First-principles data

According to SevenNet-l3i5 (machine-learned potential), SrMg4Al [P-6m2, No. 187] has a lowest optical phonon at the zone centre (negative if imaginary) of 24.60 cm⁻¹. At the r2SCAN meta-GGA level, Na2VCS [P-6m2, No. 187] shows a density of states within about 0.2 eV of the Fermi level of 0.553 states/eV per atom, a spin polarisation near the Fermi level of 35.56 % and a largest spin moment on one atom of 1.026 μB. According to MACE-MPA-0 (machine-learned potential), Fe3Ir3AsP2 [Pm, No. 6] (remark: without LO-TO splitting) has a highest zone-center phonon of 376 cm⁻¹. According to HSE06 hybrid DFT, a two-dimensional (2D) nanosheet of ordered PbS0.5Se0.5 has an ionization energy of 4.54 eV.